{"formula": "AgAl₈Y₂", "sg": "P4/mmm, no. 123", "xc": "PBEsol", "electronic DOS in a window of about ±0.4 eV centered on the Fermi energy [states/eV per atom]": 0.352}
{"formula": "D019 InTi₃", "sg": "P6₃/mmc, no. 194", "case": "molybdenum replacing titanium (Mo_Ti), 1 in 18", "xc": "r2SCAN", "electronic DOS in a window of about ±0.4 eV centered on the Fermi energy [states/eV per atom]": 1.108}
{"formula": "Ag₅Cu₃", "sg": "Cm, no. 8", "xc": "HISS", "electronic DOS in a window of about ±0.4 eV centered on the Fermi energy [states/eV per atom]": 0.223}
{"formula": "Bi₂Fe", "sg": "I4/mcm, no. 140", "case": "cadmium replacing bismuth (Cd_Bi), 1 in 16", "xc": "LDA", "electronic DOS in a window of about ±0.4 eV centered on the Fermi energy [states/eV per atom]": 0.877, "spin polarization ratio near the Fermi energy [%]": -55.66, "max. atomic spin moment ms [μB]": 2.658}
{"formula": "Al₂Ti", "sg": "I4₁/amd, no. 141", "case": "lithium replacing titanium (Li_Ti), 1 in 8", "xc": "BEEF-vdW", "electronic DOS in a window of about ±0.4 eV centered on the Fermi energy [states/eV per atom]": 0.456}
{"formula": "SZr₂", "sg": "P3̄m1, no. 164", "case": "selenium replacing sulfur (Se_S), 1 in 9", "xc": "PBEsol", "electronic DOS in a window of about ±0.4 eV centered on the Fermi energy [states/eV per atom]": 0.563}
{"formula": "Al₂Au₃", "sg": "R3̄m, no. 166", "xc": "r2SCAN+SOC", "electronic DOS in a window of about ±0.4 eV centered on the Fermi energy [states/eV per atom]": 0.311}
{"formula": "InIrRhZr", "sg": "I4̄m2, no. 119", "case": "neutral iridium vacancy (V_Ir), 32-atom cell", "xc": "vdW-DF-C09", "electronic DOS in a window of about ±0.4 eV centered on the Fermi energy [states/eV per atom]": 0.374}
{"formula": "IrTa", "sg": "Pmma, no. 51", "xc": "optB86b-vdW", "electronic DOS in a window of about ±0.4 eV centered on the Fermi energy [states/eV per atom]": 0.782}
{"formula": "S₂Se₄Sn₂Ta", "sg": "P3m1, no. 156", "case": "chlorine replacing sulfur (Cl_S) (next to 3 Ta), 1 in 8", "xc": "rev-vdW-DF2", "remark": "doubtful: the average over energy may be far from the value at the Fermi level itself, and can even change the other way", "electronic DOS in a window of about ±0.4 eV centered on the Fermi energy [states/eV per atom]": 0.262}
{"formula": "Ir₃S₈", "sg": "R3̄, no. 148", "case": "phosphorus replacing sulfur (P_S) (4-fold site), 1 in 24", "xc": "HSE06", "electronic DOS in a window of about ±0.4 eV centered on the Fermi energy [states/eV per atom]": 0.010}
{"formula": "AlCr₄W", "sg": "F4̄3m, no. 216", "xc": "SCAN+rVV10", "electronic DOS in a window of about ±0.4 eV centered on the Fermi energy [states/eV per atom]": 0.588}
{"formula": "Pt3TeS2Se3", "sg": "Cm", "xc": "HISS", "electronic DOS in a window of about ±0.4 eV centered on the Fermi energy [states/eV per atom]": 0.061}
{"formula": "Al₅CoHf", "sg": "P4/mmm, no. 123", "case": "neutral cobalt vacancy (V_Co), 28-atom cell", "xc": "HSE06", "electronic DOS in a window of about ±0.4 eV centered on the Fermi energy [states/eV per atom]": 0.278}
{"formula": "AgAl₆NiTi₄", "sg": "Imm2, no. 44", "case": "neutral nickel on the aluminum site (Ni_Al) (site 4 of 6), 24-atom cell", "xc": "HISS", "electronic DOS in a window of about ±0.4 eV centered on the Fermi energy [states/eV per atom]": 0.477}
{"formula": "SnZnGe2O6", "sg": "R3", "case": "neutral O vacancy (2-fold site), 40-atom cell", "xc": "r2SCAN", "electronic DOS in a window of about ±0.4 eV centered on the Fermi energy [states/eV per atom]": 0.002}
{"formula": "Al₉Cu₄Pt₂", "sg": "R3, no. 146", "xc": "r2SCAN", "electronic DOS in a window of about ±0.4 eV centered on the Fermi energy [states/eV per atom]": 0.220}
{"formula": "CoCrGa₂Ir₂Ti₂", "sg": "P4̄m2, no. 115", "case": "vanadium replacing chromium, 1 in 4", "xc": "r2SCAN", "electronic DOS in a window of about ±0.4 eV centered on the Fermi energy [states/eV per atom]": 0.431, "max. atomic spin moment ms [μB]": 2.966}
{"formula": "Ti", "sg": "Fm3̄m, no. 225", "case": "tantalum on a lattice site (Ta_Ti), 1 in 27", "xc": "r2SCAN", "electronic DOS in a window of about ±0.4 eV centered on the Fermi energy [states/eV per atom]": 1.543}
{"formula": "Al₂CeGe₂", "sg": "P3̄m1, no. 164", "case": "neutral aluminum vacancy (V_Al), 30-atom cell", "xc": "PBEsol", "electronic DOS in a window of about ±0.4 eV centered on the Fermi energy [states/eV per atom]": 1.787, "spin polarization ratio near the Fermi energy [%]": 57.62, "total magnetization of the cell [μB]": 5.011, "max. atomic spin moment ms [μB]": 0.724}
{"formula": "AlMgScY", "sg": "F4̄3m, no. 216", "case": "calcium replacing yttrium (Ca_Y), 1 in 8", "xc": "HSE06", "electronic DOS in a window of about ±0.4 eV centered on the Fermi energy [states/eV per atom]": 0.480}
{"formula": "NiAgS4", "sg": "P2/c", "case": "neutral S-on-Ni antisite, 24-atom cell", "xc": "HSE06", "electronic DOS in a window of about ±0.4 eV centered on the Fermi energy [states/eV per atom]": 0.385}
{"formula": "Co2AlSiGe2", "sg": "P-4m2", "xc": "r2SCAN", "electronic DOS in a window of about ±0.4 eV centered on the Fermi energy [states/eV per atom]": 0.543, "energy of mixing ΔE_mix (reference states: CoSiGe and CoAlGe, both in space group P4/nmm) [meV per atom]": -12.86}
{"formula": "Ca₃Ir₂Si₄", "sg": "C2/m, no. 12", "case": "strontium replacing calcium (Sr_Ca) (8-fold site), 1 in 9", "xc": "PBEsol", "electronic DOS in a window of about ±0.4 eV centered on the Fermi energy [states/eV per atom]": 0.418}
{"formula": "PtRhTiZn", "sg": "I4̄m2, no. 119", "case": "manganese replacing rhodium (Mn_Rh), 12.5% Mn", "xc": "PBEsol", "electronic DOS in a window of about ±0.4 eV centered on the Fermi energy [states/eV per atom]": 0.418, "spin polarization ratio near the Fermi energy [%]": -16.33, "total magnetization of the cell [μB]": 1.433, "max. atomic spin moment ms [μB]": 2.227}
{"formula": "L12 GeNi₃", "case": "rhenium replacing nickel (Re_Ni), 1 in 24", "xc": "HSE06", "electronic DOS in a window of about ±0.4 eV centered on the Fermi energy [states/eV per atom]": 0.452}
{"formula": "Ba₃Hf₂O₉Y", "sg": "P3̄m1, no. 164", "case": "potassium replacing barium (K_Ba) (site 1 of 2), 16.7% K", "xc": "HSE12s", "remark": "doubtful: a missing or small moment may come from starting with too little spin, or none", "electronic DOS in a window of about ±0.4 eV centered on the Fermi energy [states/eV per atom]": 0.568}
{"formula": "ScSiZr", "sg": "P4/nmm, no. 129", "case": "neutral scandium on the zirconium site (Sc_Zr), 24-atom cell", "xc": "HSE03", "electronic DOS in a window of about ±0.4 eV centered on the Fermi energy [states/eV per atom]": 0.554}
{"formula": "AlCa₂Zn₃", "sg": "P6₃/mmc, no. 194", "xc": "HSEsol", "electronic DOS in a window of about ±0.4 eV centered on the Fermi energy [states/eV per atom]": 0.325}
{"formula": "CrIr₆Ti", "sg": "P6̄m2, no. 187", "case": "nickel replacing iridium (Ni_Ir) (site 2 of 2), 1 in 18", "xc": "r2SCAN+rVV10", "electronic DOS in a window of about ±0.4 eV centered on the Fermi energy [states/eV per atom]": 0.585}
{"formula": "Co₂SiZn", "sg": "Fm3̄m, no. 225", "case": "antimony replacing silicon (Sb_Si), 1 in 8", "xc": "TASK", "electronic DOS in a window of about ±0.4 eV centered on the Fermi energy [states/eV per atom]": 0.466, "spin polarization ratio near the Fermi energy [%]": 28.60, "total magnetization of the cell [μB]": 5.779, "max. atomic spin moment ms [μB]": 0.456}
{"formula": "perovskite GdO₃Ti", "xc": "OFR2", "remark": "doubtful", "electronic DOS in a window of about ±0.4 eV centered on the Fermi energy [states/eV per atom]": 0.375, "spin polarization ratio near the Fermi energy [%]": -88.21, "max. atomic spin moment ms [μB]": 6.525}